Cu<sub>2</sub>Al<sub>2</sub>Te<sub>3</sub>Se in C2, (101) facet; r2SCAN meta-GGA (remark: on (101), C next to Al, H to Te); dissociation barrier of adsorbed CH<sub>4</sub> (r2SCAN): 1.43 eV; CH<sub>4</sub> dissociation barrier starting from the gas-phase molecule at the r2SCAN level: 1.366 eV; E<sub>ads</sub>(dissociated CH<sub>4</sub>, adjacent fragments, r2SCAN): 0.23 eV; TS energy for CH<sub>4</sub> bond scission calculated with the r2SCAN meta-GGA: 1.37 eV
AgCuIn<sub>2</sub>Te<sub>2</sub>Se<sub>2</sub> in C2; a search for surface states (r²SCAN+rVV10) (remark: may differ on a face or cut of like energy); theoretical extension of empty surface states into the gap from the conduction band edge: 0.00 eV; theoretical extent of occupied surface states into the band gap: 0.00 eV; theoretical part of the energy gap E<sub>g</sub> taken up by surface states: 0.00 eV
BiPdTe in P213; r²SCAN+rVV10; surface energy of the most stable facet and termination: 0.56 J/m²; work function of the most stable termination of the lowest-energy surface: 4.52 eV
Sc2Zn2In in P4/mbm; r2SCAN meta-GGA; V/N: 19.3 Å³ per atom
Pt<sub>3</sub>Ge<sub>2</sub> in Pnma, (001) facet; r2SCAN meta-GGA; workfunction: 4.77 eV
WMnP<sub>2</sub> in P6<sub>3</sub>/mmc; r2SCAN meta-GGA; highest magnetic moment on any atom: 2.72 μB; spontaneous magnetization: 0.00 T; abs(P(E<sub>F</sub>)): 0.00 %; energy gain of the FM state over the most stable alternative spin configuration: -31 meV per magnetic atom
elemental tin in P6/mmm; r2SCAN meta-GGA; magnetic moment per atom: 0.00 μ_B/atom
Sr<sub>2</sub>Cr<sub>3</sub>As<sub>2</sub>O<sub>2</sub> in I4/mmm, (103) facet; r²SCAN+rVV10 (remark: perhaps lowered by a distortion); E<sub>surf</sub>: 1.27 J/m²
α-SnS in Pnma; r²SCAN+rVV10; theoretical monolayer E<sub>g</sub>,dir − E<sub>g</sub>: 0.07 eV; monolayer ionization potential: 4.95 eV; vacuum level difference across the freestanding monolayer: 0.00 eV; theoretical E<sub>g</sub>(monolayer) − E<sub>g</sub>(bulk): 0.89 eV; areal magnetization of an isolated monolayer: 0 μB per nm²
CrSb<sub>7</sub>As<sub>24</sub>Te<sub>48</sub> in Cm; HSE06 hybrid DFT; theoretical E<sub>g</sub>: 0.60 eV
AgHg2BS4 in Pmn21, (120) surface; r2SCAN meta-GGA; E<sub>surf</sub>: 0.21 J/m²
Ta<sub>3</sub>Nb in Fm-3m; r2SCAN meta-GGA; shear modulus of elasticity: 58 GPa; tensile modulus: 158 GPa
YNi<sub>4</sub>Si in Cmmm, (110) facet; RPA, on RPBE's structures; E<sub>ads</sub>^RPA(CO): -1.83 eV
Sr<sub>3</sub>Pt<sub>2</sub> in R-3; r²SCAN+rVV10; magnetic moment per atom: 0.00 μ_B/atom
rock-salt SnTe in Fm-3m; HSE06 hybrid DFT; theoretical smallest direct band-gap energy E<sub>g</sub>,dir: 0.17 eV; vs measured: band gap = 0.18 eV
BaP<sub>2</sub> in P2<sub>1</sub>/c; HSE06 hybrid DFT; theoretical smallest direct band-gap energy E<sub>g</sub>,dir: 1.14 eV; theoretical band gap in the presence of spin-orbit coupling: 1.14 eV